DFT results

## OH adsorbed on the clean Pd(111) surface, undissociated, 0.95 molecules/nm²
rev-vdW-DF2 results
shortest O_ads–Pd_surf bond distance: 2.16 angstrom